Computed values

* Al [Fm-3m]: DFT (r2SCAN) magnetic moment 0.00 μB/atom
* WYSrBaO<sub>6</sub> [P-1]: DFT (r2SCAN) formation enthalpy -3.10 eV/atom
* HgAg<sub>2</sub>SiSeS<sub>3</sub> [Cm]: derived from DFT (r2SCAN) band gap of the r2SCAN starting point for G0W0 0.68 eV
* Cd<sub>5</sub>Au<sub>2</sub>Ca (112) [Immm]: DFT (r2SCAN) work function Φ 3.81 eV
* RuCo<sub>2</sub>Mn<sub>3</sub>As<sub>3</sub> [Amm2]: DFT (r2SCAN) D<sub>calc</sub> 8.19 g/cm³, energy above the convex hull of competing phases 46 meV atom⁻¹, cohesive energy E<sub>c</sub> 4.09 eV/atom, density of states at the Fermi energy 0.48 per eV per atom
* YO<sub>2</sub>H<sub>2</sub>Cl [P2<sub>1</sub>/m]: diffusion Monte Carlo on cohesion (with LDA's fixed nodes) E<sub>coh</sub> (DMC) 5.00 eV/atom
* LaSnBi [Cmcm]: the RPA on formation and cohesion (on r2SCAN's orbitals) (remark: from white Sn) formation energy in the random phase approximation -0.82 eV/atom
* CoErSi [Pnma]: DFT (r2SCAN) modulus of elasticity in shear 68 GPa, Young modulus 168 GPa
* LiPtAl2 [Fm-3m], (110) surface: DFT (PBEsol) work function Φ 3.86 eV
* ZrTiAs [I4/mmm]: the RPA on formation and cohesion (on r2SCAN's orbitals) RPA cohesive energy 5.50 eV/atom
* IrFe<sub>3</sub> [P-6m2]: DFT (r2SCAN) maximum local moment m<sub>max</sub> 3.08 μB, saturation magnetization 0.00 T, modulus of the electron spin polarization P(E<sub>F</sub>) 0.00 %, ferromagnetic stabilization energy relative to the lowest competing magnetic order -76.6 meV per magnetic atom
* CoSbAs [P21/c]: PBEsol+DMFT at 600 K with a fixed double counting DMFT magnetic-ion character of the band-edge states (lesser of the two edge values, 0 if there is no gap or a broad band defines it) 0.00 %